DFT results

formula	space group	system	method	remark	ΔE$_{rxn}$ per atom removed (overall reaction) [eV]
HfF4(100)	-	reaction Hf* + 4 F* + HI(g) → Hf vacancy + HfF3I(g) + HF(g) at a top Hf atom (originally bonded to 6 F), 1.52 nm² cell	ωB97M-V//r2SCAN+rVV10	r2SCAN+rVV10 missed its lab check on which materials etch	4.00
amorphous AlF3	-	reaction Al* + 3 F* + 3 H(Me2amd)(g) → Al vacancy + Al(Me2amd)3(g) + 3 HF(g) (Me2amd = N,N'-dimethylacetamidinate) at a top Al atom (originally bonded to 5 F), 1.39 nm² cell	HSE06-D3(BJ)//r2SCAN+rVV10	r2SCAN+rVV10 missed its lab check on which materials etch; one site of one small amorphous model	4.66
MgCl$_2$ bulk	R-3m	etch reaction MgCl2(s) + 2 NH3(g) → Mg(NH2)2(g) + 2 HCl(g)	r2SCAN+rVV10	-	5.80
fluorinated β-phase Ga$_2$O$_3$(010) with 11.6 F per square nanometre	-	reaction Ga* + 3 F* + 2 SiBr4(g) → Ga vacancy + GaFBr2(g) + 2 SiFBr3(g) at a top Ga atom (originally bonded to 3 F and 2 O), surface unit cell of 1.37 nm²	rev-vdW-DF2//r2SCAN+rVV10	r2SCAN+rVV10 missed its lab check on which materials etch; the surface is metastable, as it has a lower form	1.96
chlorinated monoclinic HfO2(-111), with 9.2 Cl per nm²	-	reaction Hf* + 4 Cl* + 2 CH3SH(g) → Hf vacancy + HfCl2(SCH3)2(g) + 2 HCl(g) at a top Hf atom (originally bonded to 4 O and 3 Cl), 1.31 nm² cell	ωB97M-V//r2SCAN+rVV10	r2SCAN+rVV10 missed its lab check on which materials etch; includes the strain of a crowded layer; may include a rearrangement of the surface	3.18
ZrF$_4$ bulk	C2/c	etch reaction ZrF4(s) + 4 CH4(g) → Zr(CH3)4(g) + 4 HF(g)	ωB97M-V//r2SCAN+rVV10	only r2SCAN+rVV10 has a lab check's verdict	12.45
LiF bulk	Fm-3m	etch reaction LiF(s) + HCOOH(g) → Li(HCOO)(g) + HF(g)	r2SCAN+rVV10	-	2.58
rutile-structured SnO$_2$(110) after surface fluorination to 9.3 F/nm²	-	reaction Sn* + 4 F* + 4 Hacac(g) → Sn vacancy + Sn(acac)4(g) + 4 HF(g) at a top Sn atom (originally bonded to 5 O and 1 F), surface unit cell of 1.29 nm²	HSE06-D3(BJ)//r2SCAN+rVV10	r2SCAN+rVV10 missed its lab check on which materials etch; sensitive to the slab's thickness	6.22
amorphous Al$_2$O$_3$ with 7.2 F/nm²	-	reaction Al* + 3 F* + 3 SiCl4(g) → Al vacancy + AlCl3(g) + 3 SiFCl3(g) at a top Al atom (originally bonded to 2 O and 2 F), surface unit cell of 1.11 nm²	HSE06-D3(BJ)//r2SCAN+rVV10	r2SCAN+rVV10 missed its lab check on which materials etch; one patch of a glass that a learned potential made; the surface is metastable, as it has a lower form	2.38
MnCl$_2$ bulk	R-3m	etch reaction MnCl2(s) + Hacac(g) → MnCl(acac)(g) + HCl(g)	RPBE//r2SCAN+rVV10	only r2SCAN+rVV10 has a lab check's verdict	0.90
bulk MgF2	P42/mnm	etch reaction MgF2(s) + CO(g) → MgF2(CO)(g)	r2SCAN+rVV10	-	3.89
(110) surface of CuCl	-	reaction Cu* + Cl* + CNCH3(g) → Cu vacancy + CuCl(CNCH3)(g) at a top Cu atom (originally bonded to 3 Cl), surface unit cell of 1.60 nm²	rev-vdW-DF2//r2SCAN+rVV10	not checked against measurements; the whole slab distorted, so it may not be the real surface	0.15
NiCl$_2$ bulk	R-3m	etch reaction NiCl2(s) + 2 CH3OH(g) → Ni(OCH3)2(g) + 2 HCl(g)	r2SCAN+rVV10	-	4.02
CdF2(111)	-	reaction Cd* + 2 F* + SiCl4(g) → Cd vacancy + CdFCl(g) + SiFCl3(g) at a top Cd atom (originally bonded to 7 F), 1.50 nm² cell	r2SCAN+rVV10	this method missed its lab check on which materials etch	3.40
bulk Rh	Fm-3m	etch reaction Rh(s) + 2 HCOOH(g) → Rh(HCOO)2(g) + H2(g)	rev-vdW-DF2//r2SCAN+rVV10	only r2SCAN+rVV10 has a lab check's verdict	3.20
F-terminated wurtzite ZnO(10-10) with 11.9 F/nm²	-	reaction Zn* + 2 F* + 2 CH3SH(g) → Zn vacancy + Zn(SCH3)2(g) + 2 HF(g) at a top Zn atom (originally bonded to 4 F and 1 O), surface unit cell of 1.34 nm²	HSE06-D3(BJ)//r2SCAN+rVV10	r2SCAN+rVV10 missed its lab check on which materials etch; the surface is metastable, as it has a lower form	2.05
bulk CoCl2	R-3m	etch reaction CoCl2(s) + CH4(g) → CoCl(CH3)(g) + HCl(g)	ωB97M-V//r2SCAN+rVV10	only r2SCAN+rVV10 has a lab check's verdict	4.30
ScF$_3$ bulk	Pm-3m	etch reaction ScF3(s) + 2 PMe3(g) → ScF3(PMe3)2(g)	rev-vdW-DF2//r2SCAN+rVV10	only r2SCAN+rVV10 has a lab check's verdict	1.25
(0001) surface of LaF$_3$	-	reaction La* + 3 F* + 2 HCl(g) → La vacancy + LaFCl2(g) + 2 HF(g) at a top La atom (originally bonded to 9 F), surface unit cell of 1.33 nm²	rev-vdW-DF2//r2SCAN+rVV10	r2SCAN+rVV10 missed its lab check on which materials etch	5.51
clean In$_2$O$_3$(111) slab with the bixbyite structure	-	reaction In* + 3 HCl(g) + en(g) → In vacancy holding 3 H + InCl3(en)(g) (en = ethylenediamine) at a top In atom (originally bonded to 5 O), surface unit cell of 1.78 nm²	rev-vdW-DF2//r2SCAN+rVV10	not checked against measurements; the last uptake includes an O atom's return to its site	-2.95
AgCl bulk	Fm-3m	etch reaction AgCl(s) + 2 PMe3(g) → AgCl(PMe3)2(g)	HSE06-D3(BJ)//r2SCAN+rVV10	only r2SCAN+rVV10 has a lab check's verdict	-0.23
ZrF$_4$(100) in the β phase	-	reaction Zr* + 4 F* + Sn(acac)2(g) → Zr vacancy + ZrF3(acac)(g) + SnF(acac)(g) at a top Zr atom (originally bonded to 6 F), surface unit cell of 1.54 nm²	rev-vdW-DF2//r2SCAN+rVV10	r2SCAN+rVV10 missed its lab check on which materials etch	2.18
adatom on Co(0001)	-	reaction Co* + Htfac(g) → Co(tfac)(g) + 0.5 H2(g) (tfac = trifluoroacetylacetonate) at the added Co atom (originally bonded to 3 Co), surface unit cell of 1.31 nm²	RPBE//r2SCAN+rVV10	not checked against measurements	1.73
(111) surface of CaF$_2$	-	reaction Ca* + 2 F* + NH3(g) → Ca vacancy + CaF2(NH3)(g) at a top Ca atom (originally bonded to 7 F), surface unit cell of 1.52 nm²	rev-vdW-DF2//r2SCAN+rVV10	not checked against measurements	5.02
GaF3(01-12) at its fivefold site	-	reaction Ga* + 3 F* + 2 H(Me2amd)(g) → Ga vacancy + GaF(Me2amd)2(g) + 2 HF(g) (Me2amd = N,N'-dimethylacetamidinate) at a top Ga atom (originally bonded to 5 F), 2.01 nm² cell	r2SCAN+rVV10	this method missed its lab check on which materials etch	4.28
bulk Cu	Fm-3m	etch reaction Cu(s) + 2 HCl(g) + NH3(g) → CuCl2(NH3)(g) + H2(g)	r2SCAN+rVV10	-	0.16
SrF2(111)	-	reaction Sr* + 2 F* + 2 Hacac(g) → Sr vacancy + Sr(acac)2(g) + 2 HF(g) at a top Sr atom (originally bonded to 7 F), 1.29 nm² cell	RPBE//r2SCAN+rVV10	r2SCAN+rVV10 missed its lab check on which materials etch	4.34
CuCl$_2$ bulk	C2/m	etch reaction CuCl2(s) + CH3CN(g) → CuCl2(CH3CN)(g)	HSE06-D3(BJ)//r2SCAN+rVV10	only r2SCAN+rVV10 has a lab check's verdict	1.13
(010) surface of YF$_3$	-	reaction Y* + 3 F* + Hhfac(g) → Y vacancy + YF2(hfac)(g) + HF(g) at a top Y atom (originally bonded to 8 F), surface unit cell of 1.66 nm²	r2SCAN+rVV10	this method missed its lab check on which materials etch	5.75
fluorinated m-HfO$_2$(-111) with 18.3 F/nm²	-	reaction Hf* + 4 F* + 2 C2H6(g) → Hf vacancy + HfF2(C2H5)2(g) + 2 HF(g) at a top Hf atom (originally bonded to already come out onto the surface, 6.3 Å from its site, and has 6 F), reconstructed surface, 1.31 nm² cell	RPBE//r2SCAN+rVV10	r2SCAN+rVV10 missed its lab check on which materials etch; the surface has many rebuilt forms, and lower ones may exist; the surface is metastable, as it has a lower form	5.87
F-covered bixbyite Y$_2$O$_3$(111) with 3.1 F atoms per nm²	-	reaction Y* + 3 F* + 2 HCl(g) → Y vacancy + YFCl2(g) + 2 HF(g) at a top Y atom (originally bonded to 3 O and 3 F), surface unit cell of 1.94 nm²	HSE06-D3(BJ)//r2SCAN+rVV10	r2SCAN+rVV10 missed its lab check on which materials etch	8.47
bulk PbF2	Fm-3m	etch reaction PbF2(s) + CH4(g) → PbF(CH3)(g) + HF(g)	ωB97M-V//r2SCAN+rVV10	only r2SCAN+rVV10 has a lab check's verdict	4.02